Computed values

| compound | symmetry | system | theory | remark | result | observed |
|---|---|---|---|---|---|---|
| tantalum niobium carbide (Ta2Nb4C5) | C2/m | - | DFT (r2SCAN) | - | shear modulus μ 172 GPa; Young's modulus E 423 GPa | - |
| BiCuOTe | P4/nmm | (102) surface | the study of adsorption in BEEF-vdW (on RPBE's structures) | - | BEEF-vdW ensemble uncertainty in the H adsorption energy 0.10 eV; σ(E_ads) of CH3 from the BEEF-vdW ensemble 0.15 eV; σ_BEEF-vdW(ΔE_ads(H) − ΔE_ads(CH3)) 0.15 eV | - |
| K6OTe2 | P-3m1 | - | r²SCAN+rVV10 | - | mean atomic volume 31.8 Å3/atom | - |
| calcium bismuth oxide (CaBi4O9) | P2/c | (010) surface | DFT (r2SCAN) | - | surface energy σ 0.59 J/m² | - |
| ZnBeSi2N4 | Pc | (010) surface, against: InP | band alignment (HSE06, as a correction to r²SCAN+rVV10) | - | electron injection barrier from InP at the most stable face (HSE06) 2.88 eV; E_v(InP) − E_v (HSE06, lowest-energy facet) 1.63 eV; minimum band offset relative to InP (HSE06) 1.63 eV | - |
| NiPdAl2 intermetallic | P4/mmm | - | r²SCAN, from the Fermi surface | - | ⟨ħω_p⟩ 7.35 eV | - |
| Sr2ZnTeO6 | C2/m | - | r²SCAN+rVV10 | - | net spin moment 0.00 Bohr magnetons per atom | - |
| lutetium zirconium oxide (Lu4Zr3O12) | P-1 | - | DFT (r2SCAN) | - | electronic part of the relative permittivity at the r²SCAN level 4.30 | - |
| Ag2HgSiTe2Se2 | C2 | V on Si's site | r²SCAN+rVV10, against HSE06's band edges | - | donor depth below E_c 0.70 eV; defect acceptor level above the valence band edge 0.74 eV; depth of the defect's deepest level from the nearer band edge 0.31 eV; peak emission energy E_em of the defect 0.51 eV; classical barrier for nonradiative carrier capture 0.34 eV | - |
| Sc4ZrN5 | I4/m | (310) surface | DFT (r2SCAN) | on (310), nearest to N and Sc | activation barrier E_a for NH3(ads) dissociation calculated with the r2SCAN functional 0.65 eV; r2SCAN transition-state energy for NH3 dissociation -0.096 eV; NH3 dissociated-state energy with the fragments next to each other (r2SCAN meta-GGA) -0.35 eV | - |
| FeGaTeO6 | P-31c | - | hybrid DFT (HSE06) | - | net spin moment 0.00 Bohr magnetons per atom | - |
| manganese rhodium germanide (Mn2RhGe3) | Cmmm | - | DFT (r2SCAN) | - | crystal density 7.43 g/cm3; decomposition energy (negative if stable) 122 meV atom⁻¹; energy of cohesion 4.11 eV atom⁻¹; N(E_F) 0.36 per eV per atom | - |
| cadmium zinc selenide (CdZnSe2) | P-4m2 | - | the Wannier-Mott model (on r²SCAN's masses and permittivity) | - | exciton binding energy E_b (Wannier–Mott model) 0.025 eV; exciton radius in the hydrogenic Wannier-Mott model 44.8 Å | - |
| Zr3GeC | Cmcm | (010) surface | DFT (r2SCAN) | - | WF 4.53 eV | - |
| titanium tin oxide (Ti3Sn7O20) | Cmmm | - | DFT (r2SCAN) | - | bulk modulus B 213 GPa | - |
| GeSi2O6 | C2/c | - | a learned potential, on slabs that it relaxed and DFT didn't | - | ⟨γ⟩_Wulff (MLIP-relaxed slabs, not DFT-relaxed) 0.92 J/m²; percentage area of the dominant form in the equilibrium habit, from slabs optimised with a machine-learned interatomic potential and not DFT 62 %; flatness of the Wulff construction from slabs optimized with a machine-learned interatomic potential and not with DFT 1.5; Wulff shape elongation (MLIP-relaxed slabs, no DFT relaxation) 1.23; sphericity Ψ of the Wulff construction from slabs optimized with a machine-learned interatomic potential and not with DFT 0.81 | - |
| LaGeS3 | P2_1/c | (001) surface | r²SCAN+rVV10 | - | surface energy σ 0.57 J/m² | - |
| PtZn4 intermetallic | I4/m | - | DFT (r2SCAN) | - | bulk modulus B 135 GPa | - |
| orthorhombic FeSi2 | - | - | r²SCAN+rVV10 | - | net spin moment 0.00 Bohr magnetons per atom | - |
| Cu2HgSiTe3S | Cm | - | DFT (r2SCAN) | - | mean atomic volume 25.7 Å3/atom | - |
| 1T-HfS2 | - | - | optB86b-vdW | - | crystal density 6.08 g/cm3; decomposition energy (negative if stable) -68 meV atom⁻¹ | density 6.03 g/cm³ (hexagonal, theoretical density) |
| LaCuSbO | P4/nmm | - | DFT (r2SCAN) | - | crystal density 6.87 g/cm3; decomposition energy (negative if stable) 17 meV atom⁻¹; energy of cohesion 5.14 eV atom⁻¹; N(E_F) 0.34 per eV per atom | - |
| MgCd2ZnSe4 | I-4 | - | r²SCANh | - | formation enthalpy -1.00 eV atom⁻¹ | - |
| calcium niobium oxide (CaNb4O11) | P6_322 | - | DFT (r2SCAN) | - | crystal density 4.72 g/cm3; decomposition energy (negative if stable) 2 meV atom⁻¹; energy of cohesion 6.71 eV atom⁻¹ | - |